DFT results

| Crystal | Method | Ni-C distance in the transition state (breaking bond) [Å] | Magnitude of the transition state's imaginary frequency (rigid slab) [cm-1] | Net Bader charge on the adsorbate in the transition state [e] | Zero-point correction to the forward barrier [eV] |
|---|---|---|---|---|---|
| splitting of Ni(CH₂CHCH₂)(CH₂CHCH)* into Ni(CH₂CHCH₂)* and CH₂CHCH* on the NiAl(100) surface with aluminum as the outermost layer | rev-vdW-DF2 | 2.94 | 44 | -4.34 | -0.05 |